InGaZnO₄ (amorphous, quench rate = 270 K/ps), Ga atom (bonded to 4 O; 3.47 Å from the defect) at an O vacancy holding one H (charge -1; as H on metal; the missing O was bonded to 1 In and 3 Zn; nearest metals In at 1.6 Å, In at 1.8 Å, Zn at 2.0 Å, Zn at 3.6 Å and In at 3.9 Å) by r2SCAN (remark: such values missed their lab check; a learned potential made the glass; metals trap two of the electrons, and in HSE06 such forms are almost never as stable as charge +1; includes a lasting rearrangement of the glass) → quadrupole coupling C_Q of ⁷¹Ga -10.8 MHz, field-gradient asymmetry η 0.74